First-principles data

PET-MAD-S 1.6 (machine-learned potential) predicts that Au1 Nb1 Ta2 (P4/mmm) has a stiffness matrix element C44 of 70.94 GPa, a Poisson's ratio (Voigt–Reuss–Hill average) of 0.345, a longitudinal sound speed in the polycrystalline material of 3.964 km/s, an aggregate shear-wave velocity V_S of 1.930 km/s and a θ_D from elastic constants of 247.9 K.
hybrid DFT (HSE06) predicts that Nb1 O10 Sb2 Ta1 (Amm2) has a computed band gap of 4.92 eV.
DFT (r2SCAN) gives Co4 Ge4 Zr3 (Immm) ((001) biaxial strain, ε = -0.8%) a largest Ge–ligand distance in the first coordination shell of 2.853 angstrom and a lattice strain Δd/d_0 of the (001) planes of 0.495 %.
HSEsol+SOC predicts that Cd1 Ga1 Zr4 (I422) (+1% uniaxial strain parallel to [110]) has a computed band gap of 0.00 eV.
hybrid DFT (HSE06) gives PdNiSn4 (P4/mmm) an atomic volume of 21.3 Å³/atom.
DFT (r2SCAN) gives B2 In2 P1 Sb3 (R3m) a density ρ of 5.637 g/cc, an average nearest-neighbor distance of 2.355 angstrom, a lattice constant a of 4.023 angstrom, a c-axis length of 40.83 angstrom and a mean distance between the boron site and the 4 closest atoms of 2.351 angstrom.
DFT (PBEsol) gives barium nickelate (P63mc) (-1.5% uniaxial strain parallel to [11-20]) a lowest optical-branch frequency at the BZ center (negative for an imaginary mode) of 14.25 cm^-1.
DFT (PBEsol) gives TaIrCoNi (I-4m2) (on the lattice of TaIrPtNi) (remark: without LO-TO splitting) a top zone-centre optical mode of 165 cm^-1.
r2SCAN+D3(BJ) gives As2 H2 O6 Zr1 (P-3m1) a formation energy of -1.68 eV/atom.
DFT (PBEsol) predicts that Ir1 Rb1 Te2 (P-3m1) has an effective mass of electrons of 0.28 m0.
DFT (r2SCAN) gives cadmium sulphide (R3m) a lowest optical-branch frequency at the BZ center (negative for an imaginary mode) of 29.56 cm^-1.
mBEEF gives RbLiPdF6 (P312) a formation energy of -2.36 eV/atom.
DFT (PBEsol) predicts that A15 trichromium silicide ((001) biaxial strain, ε = -3.6%) has a computed band gap of 0.00 eV. As measured, unstrained Cr3Si (A15, Pm-3n) has a band gap of 0 eV (metallic, no gap).
DD-r2SCANH gives Ag1 In2 Li1 Se4 (I-4) (keeping the NaLiIn2Se4 lattice) a computed minimum direct band gap of 2.015 eV.
DFT (PBEsol) predicts that KCO3 (R-3c) (remark: without LO-TO splitting) has a top zone-centre optical mode of 1441 cm^-1.
SevenNet-0 (machine-learned potential) gives Cs2SnCl3Br (I4mm) a formation energy of -1.65 eV/atom.